4H-SiC, P63mc (form 1) before relaxation by DFT (PBE) (remark: doubtful: it includes the strain energy of another functional's geometry) -> total-energy difference E − E_P3m1 -540.2 meV/atom